{"formula": "YAlSb", "sg": "P4/nmm", "xc": "r2SCAN meta-GGA", "net moment [μB per atom]": 0.00}
{"formula": "AlZr3N", "sg": "Pm-3m, #221", "xc": "r2SCAN meta-GGA", "net moment [μB per atom]": 0.00}
{"formula": "TlGeAsO6", "sg": "P2/m, #10", "xc": "r2SCAN+rVV10", "net moment [μB per atom]": 0.00}
{"formula": "Sn3GaI5BrCl3", "sg": "P-3, #147", "xc": "HSE06+D3", "net moment [μB per atom]": 0.00}
{"formula": "TlFe(BO3)2", "sg": "R-3", "xc": "HSE06 hybrid DFT", "net moment [μB per atom]": 0.00}
{"formula": "WSb11As12Te36", "sg": "Pm, #6", "xc": "r2SCAN+rVV10", "net moment [μB per atom]": 0.00}
{"formula": "Al3Fe5Nb4", "sg": "R-3m, #166", "xc": "r2SCAN meta-GGA", "net moment [μB per atom]": 0.00}
{"formula": "VLiRb2Se4", "sg": "Fddd, #70", "xc": "r2SCAN+rVV10", "net moment [μB per atom]": 0.00}